DFT results

1. GaTlCl₃F₃ (space group No. 1): rev-vdW-DF2 (remark: doubtful: it includes the strain energy of another functional's geometry) energy of mixing from TlGaF6 and TlGaCl6 in the R-3 structure 30.16 meV/atom